Computed values

rev-vdW-DF2 gives the transition state of fluorine in-diffusion at the scandium-terminated ScSi(010) surface (axes c < a < b, 1.7 F atoms/nm², between its most stable site on the surface and that up to 2.15 Å deep) (remark: the saddle leads to a state with a displaced host atom) a z(F) − z(top atoms of clean surface) of 0.09 Å, a shortest F–Si distance of 1.99 Å, a shortest F–Sc distance of 2.05 Å and a net Bader charge of F of -0.93 e.